Calculated properties

orthorhombic HgAu2GeTe4 (space group I222) by r2SCAN+rVV10 → incompressibility 23 GPa
hexagonal CsAgTe (space group P63/mmc) by r2SCAN+rVV10 → incompressibility 28 GPa